DFT results

crystal; space group; functional; result
La2RuCu3; Cm; r2SCAN; "average Bader volume of La 21.8 Å3; average Bader volume of Ru 23.0 Å3; average Bader volume of Cu 17.5 Å3"
Cs2KMg2F7; I4/mmm; HSE06; computed bandgap energy 8.63 eV